Computed values

crystal  space group  method  bulk modulus K [GPa]
FeCd3In8Sn4As16  I-4m2  r²SCAN+rVV10  60
barium tetratitanate (BaTi4O9)  Pmmn  r²SCAN+rVV10  158
Y7FeAl24O48  C2  r²SCAN  167
AlB2-type yttrium diboride  P6/mmm  r²SCAN  167